- SrNi4O8 (space group R-3m): Meep, on r2SCAN+U with the gap of HSE06 extinction ratio of the wire grid at 193 nm 10.7 dB, wire grid polarizer transmission (193 nm) 24 %
- Pb$_{5}$V$_{3}$O$_{12}$ (lead vanadium oxide) (space group P6$_{3}$/m, hexagonal), gap: HSE06, wavelength: 193, period: 100, width: 30, height: 150: an index that was given by hand (remark: with an index that was given by hand) extinction ratio of the wire grid at 193 nm 26.4 dB, wire grid polarizer transmission (193 nm) 25 %, 193 nm refractive index (RI) of the film 2.61, extinction coefficient κ of the film at a wavelength of 193 nm 0.75
- Zn$_{2}$Ge$_{3}$O$_{8}$ (space group P4$_{3}$32, cubic): Meep, on r2SCAN with the gap of HSE06 extinction ratio of the wire grid at 193 nm 6.5 dB, wire grid polarizer transmission (193 nm) 66 %
- Mn$_{2}$Ga$_{3}$ intermetallic (space group I4/mmm, tetragonal): Meep, on r2SCAN extinction ratio of the wire grid at 193 nm 15.8 dB, wire grid polarizer transmission (193 nm) 32 %